We ran LAK ΔSCF on r²SCAN geometries on an O atom (bonded to 3 Ta at 1.98 to 2.18 Å; 4.8 Å into the amorphous Ta2O5 from the electrode's outer plane) in a stack of amorphous Ta2O5 film with TiN(001) top and bottom electrodes and 5.2 × 10¹⁴ cm⁻² of extra oxygen (remark: atoms' shifts narrowly missed their lab check; one small model of the interface; the shift's zero is unsure by a few tenths of an eV) and found that its core-level O 1s binding-energy shift (relative to the mean line 3 to 5.5 Å from the metal in the amorphous Ta2O5) is 0.17 eV.